DFT results

Within PBEsol, for the best-conducting or the mean polarisation, tetragonal BiISr (I4/mmm) (wavelength: 633, thickness: 10) is found to have an energy of the lowest plasmon for the best-conducting or the mean polarisation of 14.02 eV.
tetragonal As2BaCu2 (I4/mmm) (wavelength: 633, thickness: 10) was studied in r2SCAN, for the best-conducting or the mean polarisation (remark: above a zero of ε1 at 1.46 eV that is too damped to count), where its energy of the lowest plasmon for the best-conducting or the mean polarisation equals 13.23 eV.
Within r2SCAN, for the best-conducting or the mean polarisation, Li6AlSn (P4/mmm) is found to have an energy of the lowest plasmon for the best-conducting or the mean polarisation of 2.29 eV.
Within PBE, for the best-conducting or the mean polarisation, cubic CuNiSc2 (Fm-3m) (wavelength: 800, thickness: 10) is found to have an energy of the lowest plasmon for the best-conducting or the mean polarisation of 13.13 eV.
Within r2SCAN+rVV10, for the best-conducting or the mean polarisation, orthorhombic IrLuSi (Pnma) is found to have an energy of the lowest plasmon for the best-conducting or the mean polarisation of 19.21 eV.
Within PBEsol, for the best-conducting or the mean polarisation, tetragonal BaSb8Zn (P4/nmm) (wavelength: 633, thickness: 10) is found to have an energy of the lowest plasmon for the best-conducting or the mean polarisation of 13.51 eV.
Within PBEsol, for the best-conducting or the mean polarisation, cubic IrLiSb (F-43m) (wavelength: 633, thickness: 10) is found to have an energy of the lowest plasmon for the best-conducting or the mean polarisation of 3.92 eV.
Within r2SCAN, for the best-conducting or the mean polarisation, tetragonal Cd2KPd2 (I4/mmm) (wavelength: 633, thickness: 10) is found to have an energy of the lowest plasmon for the best-conducting or the mean polarisation of 6.35 eV.
cubic BaGe3 (Pm-3m) (wavelength: 800, thickness: 10) was studied in PBEsol, for the best-conducting or the mean polarisation, where its energy of the lowest plasmon for the best-conducting or the mean polarisation equals 14.41 eV.
Li2PdBi (F-43m) was studied in r2SCAN, for the best-conducting or the mean polarisation, where its energy of the lowest plasmon for the best-conducting or the mean polarisation equals 2.02 eV.
InTaS2 (P-6m2) was studied in r2SCAN+rVV10, for the best-conducting or the mean polarisation (remark: above a zero of ε1 at 1.84 eV that is too damped to count), where its energy of the lowest plasmon for the best-conducting or the mean polarisation equals 19.89 eV.
Within r2SCAN, for the best-conducting or the mean polarisation, Na11Hg2Cd2 (Cmm2) is found to have an energy of the lowest plasmon for the best-conducting or the mean polarisation of 6.90 eV.
trigonal BS2Ta2 (P-3m1) was studied in r2SCAN+rVV10, for the best-conducting or the mean polarisation, where its energy of the lowest plasmon for the best-conducting or the mean polarisation equals 22.36 eV.
orthorhombic ScSn5 (Cmcm) (wavelength: 633, thickness: 10) was studied in PBEsol, for the best-conducting or the mean polarisation, where its energy of the lowest plasmon for the best-conducting or the mean polarisation equals 13.91 eV.
orthorhombic In3Li2Mg (Pmma) (wavelength: 200, thickness: 10) was studied in r2SCAN, for the best-conducting or the mean polarisation, where its energy of the lowest plasmon for the best-conducting or the mean polarisation equals 11.52 eV.
Within PBEsol, for the best-conducting or the mean polarisation, orthorhombic LuPt (Cmcm) (wavelength: 633, thickness: 10) (remark: above a zero of ε1 at 1.56 eV that is too damped to count) is found to have an energy of the lowest plasmon for the best-conducting or the mean polarisation of 13.01 eV.
Within PBEsol, for the best-conducting or the mean polarisation, cubic GeLi2Ni (F-43m) (wavelength: 633, thickness: 10) is found to have an energy of the lowest plasmon for the best-conducting or the mean polarisation of 14.57 eV.
Within r2SCAN, for the best-conducting or the mean polarisation, hexagonal AlC2Mo2Sc (P63/mmc) (remark: above a zero of ε1 at 0.50 eV that is too damped to count) is found to have an energy of the lowest plasmon for the best-conducting or the mean polarisation of 21.66 eV.
K2MgPd2 (P4/nmm) was studied in r2SCAN, for the best-conducting or the mean polarisation, where its energy of the lowest plasmon for the best-conducting or the mean polarisation equals 5.56 eV.
Ba2BiPtO6 (Fm-3m) (wavelength: 633, thickness: 200) was studied in PBEsol, for the best-conducting or the mean polarisation, where its energy of the lowest plasmon for the best-conducting or the mean polarisation equals 1.01 eV.
Within r2SCAN+rVV10, for the best-conducting or the mean polarisation, trigonal CaP2Pt2Sr (P-3m1) is found to have an energy of the lowest plasmon for the best-conducting or the mean polarisation of 15.65 eV.
Within r2SCAN+rVV10, for the best-conducting or the mean polarisation, orthorhombic Bi3KNa2 (Pmmm) is found to have an energy of the lowest plasmon for the best-conducting or the mean polarisation of 3.66 eV.
Within r2SCAN, for the best-conducting or the mean polarisation, LiSc2O3 (C2/m) is found to have an energy of the lowest plasmon for the best-conducting or the mean polarisation of 2.49 eV.
tetragonal C2Th (I4/mmm) was studied in r2SCAN, for the best-conducting or the mean polarisation, where its energy of the lowest plasmon for the best-conducting or the mean polarisation equals 3.20 eV.